Compound, Space group, System, Theory, Result
Fe2P-type Pt2Ge, -, hole-type charge carriers, HSE06 with spin–orbit coupling, Seebeck coefficient at 600 K (doping 1e+18 per cm³) 5 μV/K; Seebeck coefficient at 600 K (doping 1e+19 per cm³) 5 μV/K; Seebeck coefficient at 600 K (doping 1e+20 per cm³) 5 μV/K; Seebeck coefficient at 600 K (doping 1e+21 per cm³) 5 μV/K
BaZnO2, "P3121, #152", 300 K, r²SCAN, lattice thermal conductivity (a) 2.7 W/(m K); lattice thermal conductivity (b) 2.7 W/(m K); lattice thermal conductivity (c) 3.1 W/(m K)
C9H7NaO7, P-1, holes, r2SCAN with spin–orbit coupling, Seebeck coefficient at 600 K (doping 1e+18 per cm³) 718 μV/K; Seebeck coefficient at 600 K (doping 1e+19 per cm³) 520 μV/K; Seebeck coefficient at 600 K (doping 1e+20 per cm³) 320 μV/K; Seebeck coefficient at 600 K (doping 1e+21 per cm³) 115 μV/K
MgMnSi2O6, "C2/c, #15", -, r2SCAN+U, vibrational free energy (50 K) 88 meV/atom; vibrational free energy (100 K) 87 meV/atom; vibrational free energy (200 K) 80 meV/atom; vibrational free energy (298 K) 67 meV/atom; vibrational free energy (600 K) -4 meV/atom; vibrational free energy (1000 K) -151 meV/atom